DFT results

Within GGA-PBEsol, the (110) surface of FeCoB (Fmmm) (5.3 Å film) is found to have a net spin moment of 1.1 Bohr magnetons per atom.

The (1 0 1) face of θ-Al2Cu (I4/mcm, #140) (film 9.4 angstroms in thickness) was studied in DFT-LDA (remark: doubtful: it includes the strain energy of another functional's geometry), where its surface energy equals 1.4 J/m^2.

Within GGA-PBE, LiInTaNbN4 (F222) (remark: doubtful: it includes the strain energy of another functional's geometry) is found to have a formation energy referenced to the I-4m2 phases of LiInTa2N4 and LiInNb2N4 of -6.853 meV per atom.

An isolated sheet of 2H-S2Sn (N = 4 layers) was studied in r2SCAN+D3(BJ), where its cleavage energy Ecl equals 0.3 J/m^2.